Calculated properties

1. Al5As3Sb2 [#8]: MS2 (remark: doubtful) electron effective mass m* 0.35 m₀
2. CsRbPdSe2 [#44]: PBEsol electron effective mass m* 0.74 m₀
3. AlPS4 (aluminum thiophosphate) [#12], 2D form, 1 monolayer: r2SCAN+D3(BJ) electron effective mass m* 0.47 m₀
4. ZrSnPtSe4S2 [#8]: rev-vdW-DF2 electron effective mass m* 0.72 m₀
5. Rb2TlBr3 [#71]: PBEsol (remark: doubtful) electron effective mass m* 0.69 m₀
6. Mg3BN3 (magnesium boron nitride) [#123]: optB88-vdW (remark: doubtful: the gap is so narrow that the bands may be inverted) electron effective mass m* 0.27 m₀
7. MgCdTe2 [#122]: PBEsol electron effective mass m* 0.12 m₀
8. CdCl2 [R-3m], sheet, 1 layer: LDA electron effective mass m* 0.44 m₀
9. Ga2Al3PSb2As2 [#5]: TASK electron effective mass m* 0.21 m₀
10. SbSeCl [R-3m], sheet, 1 layer: PBEsol+D3(BJ) electron effective mass m* 0.19 m₀
11. Cd4MgZnS6 [P1]: TM electron effective mass m* 0.17 m₀
12. CuGaTe2 (copper gallium telluride) [#43]: r2SCAN electron effective mass m* 0.07 m₀
13. NaSnF2Cl [#11]: vdW-DF3-opt2 (remark: doubtful) electron effective mass m* 0.81 m₀
14. CuCd2GaTe2S2 [C2]: PBEsol+D3 electron effective mass m* 0.08 m₀
15. InGaSe3 [#12], 2D form, 1 monolayer: HSE03 electron effective mass m* 0.27 m₀
16. WMoS4 [#7], 2D form, 1 monolayer: rev-vdW-DF2 electron effective mass m* 0.43 m₀